First-principles data

Compound	Symmetry	Case	Method	Remark	Result
ordered Hf0.5Zr0.5O2	Pc	H_i-Al_Hf complex, polar orthorhombic phase, Hf and Zr in alternate (001) planes, charge -2, C1 symmetry, local vibrational mode: the 2nd highest of 3	HSE06 at r2SCAN's lattice	-	harmonic wavenumber for a supercell of 96 lattice sites with single-k-point sampling 1210 cm⁻¹
amorphous SiO2 with 4.1 OH groups/nm²	-	Zr atom (in C7H11NZr; bonded to N and 5 C, and to 2 O of the surface) of the adsorbed product of the step O-H* + O-Zr(C5H5)(NMe2)2* → (O)2Zr(C5H5)(NMe2)* + HNMe2 (earlier: ZrCp(NMe2)3 binds at O-H and loses NMe2 as HNMe2), adsorption density 0.69 nm⁻²	HSE06 ΔSCF on r2SCAN+rVV10 geometries	not checked against measurements; one small patch, and a learned potential made the glass; the surface is metastable, as it has a lower form; the product may have lower forms; less sure for a transition metal in a compound	core-level Zr 3d5/2 binding-energy shift (relative to Zr bonded to 3 N and 5 C in gaseous ZrCp(NMe2)3) 2.11 eV
a-In–Ga–Zn–O with cation ratio In:Ga:Zn = 2:3:1	-	O atom (bonded to 1 In and 2 Ga; to 1 In and 3 Ga without the defect; 3.27 Å from the defect) at interstitial H (charge +1; as a hydroxyl; nearest metals Ga at 2.6 Å, Zn at 2.6 Å, Ga at 2.6 Å, Ga at 2.9 Å and Ga at 3.3 Å)	LAK on r2SCAN geometries	such values missed their lab check; a learned potential made the glass	¹⁷O quadrupole coupling constant (C_Q) 4.53 MHz
gaseous SbH2(OiPr)	-	name: dihydrido(isopropoxo)antimony	ωB97M-V//ωB97X-D3(BJ)	not checked against measurements; the ion is at best metastable	adiabatic ionization energy (AIE) 8.76 eV